formula & system & theory & d$_{NN}$(O–Si) [Å] & d$_{NN}$(O–Ge) [Å] & distance between O and its 2nd closest neighboring Ge atom [Å] & O–Si distance (2nd to 3rd nearest Si atoms) [Å] \\
\hline
zinc-blende Ge$_{0.5}$Si$_{0.5}$ & O$_\text{i}$, modeled as ordered, uncharged defect & r2SCAN meta-GGA & 1.61 & 1.80 & 2.89 & 3.06 \\